r²SCAN predicts that iron replacing nickel in C15 ScNi2 (1 out of 16) has a length of lattice vector a of 6.878 Å, a ⟨dNN⟩ (dopant site, 6-fold coordination) of 2.401 Å and a ΔV/V (per-atom volumes) of 0.917 %.
LDA predicts that WNb (space group Cmmm) has an atomic volume of 16.2 Å³/atom.
LDA predicts that a neutral tellurium vacancy in ordered Sn0.25Ge0.75Se0.75Te0.25 (space group Pm) (32-atom cell, chemical potentials of the pure elements) has a formation energy E_f of 1.91 eV.
r²SCAN predicts that Y5Pb3 (space group P63/mcm) has a length of lattice vector a of 9.030 Å and a unit-cell parameter c of 6.661 Å.
PBE predicts that antimony replacing silicon (next to 3 Co and 6 Ti) in Ti3Co3GeSi2 (space group P-6) (1 out of 6) (remark: doubtful: it includes the strain energy of another functional's geometry) has a substitution energy of 1.81 eV.
PBEsol gives a neutral tin vacancy in SnBi (space group Imm2) (32-atom supercell at +2.4% (100) epitaxial strain) a near-Fermi-level density of states (DOS, window half-width ≈ 0.4 eV) of 0.547 states/eV per atom.
revTPSS predicts that a neutral arsenic vacancy in ordered In0.5Al0.5As0.5Sb0.5 (space group R3m) (28-atom supercell) has a near-Fermi-level density of states (DOS, window half-width ≈ 0.4 eV) of 0.387 states/eV per atom.
Experimentally, AlN (wurtzite, P63mc) has an electron affinity of 1.9 eV (298 K). PBEsol predicts that a 2H-AlN(10-10) slab (slab thickness = 10.8 Å) has a conduction band minimum below the vacuum level of 3.12 eV.
PBEsol predicts that Y2Al3GaN6 (space group P1) has a direction-averaged hole mass mh (harmonic mean) of 1.254 m_e and an alloy formation enthalpy from the Cmc21 parent compounds YAl2N3 and YGa2N3 of 1.357 meV per atom.
PBE predicts that a neutral Br interstitial in K3Cl2Br (space group P-6m2) (24-atom cell, from the pure elements) has a formation energy E_f of 0.96 eV.
HSE06 gives the (010) surface plane of mohite (Cu2SnS3) (slab thickness = 5.7 Å) a conduction band minimum below the vacuum level of 4.81 eV.
SevenNet-l3i5 (machine-learned potential) gives a neutral oxygen vacancy (next to 2 Zr) in ordered PbZr0.5Ti0.5O3 (space group Pmm2) (30-atom cell, chemical potentials of the pure elements) a formation energy E_f of 5.22 eV.
PBE gives a cubic BaCl2(110) slab (space group Fm-3m) (slab thickness = 10.3 Å) a mean distance to the closest neighbouring atom of 3.091 Å, a distance between the top and bottom atomic planes of the slab of 7.953 Å and a minimum atomic pair distance r_min of 3.046 Å.
PBE+D3(BJ) gives a two-dimensional (2D) nanosheet of ordered Mg0.5Cd0.5Cl2 (space group C2/m) (1-layer) an enthalpy of formation of -1.56 eV per atom.
PBEsol predicts that ordered SiSe1.5S0.5 (space group C2) has an effective mass of electrons of 0.47 m_e.
SCAN predicts that ordered Sn0.25Ge0.75 (space group P-4m2) has a near-Fermi-level density of states (DOS, window half-width ≈ 0.4 eV) of 0.063 states/eV per atom.
PBE gives a PtAg(11-20) slab (space group P-6m2) (slab thickness = 8.4 Å) a near-Fermi-level density of states (DOS, window half-width ≈ 0.2 eV) of 0.662 states/eV per atom.
PBE gives a (10-10) film of TaN (about 8 Å thick) a WF of 4.30 eV.
r²SCAN gives a neutral titanium vacancy in TiSi3O8 (space group P2/m) (48-atom supercell) (remark: doubtful: the moment doesn't fit the electron count, so bands are partly filled on this k-mesh) a theoretical maximum gap around the Fermi energy of 2.895 eV and a theoretical energy of the lowest unoccupied state relative to the highest occupied state of 0.000 eV.
PBEsol gives a neutral nitrogen vacancy in willemite-II Si3N4 (28-atom supercell) a net μ_spin per cell of 0.999 μB and a highest spin moment of any atom of 0.201 μB.
r²SCAN+D3(BJ) gives a sheet of Janus SnSSe (space group P3m1) (4 layers) (remark: doubtful) a conduction band minimum below the vacuum level of 5.95 eV.
PBEsol predicts that a (001) slab of Fe2CoO3 (with a thickness of about 13 Å) has a length of lattice vector a of 2.997 Å, a mean distance to the closest neighbouring atom of 2.071 Å and a vertical height h between the lowest and highest atoms of 10.78 Å.
PBE predicts that the (11-20) surface of Hf2Ti2CN3 (space group R-3m) (6.3 Å film) has a WF of 3.50 eV.
LDA+U gives Ca2PbTiO6 (space group I4/m) an atomic volume of 12.3 Å³/atom.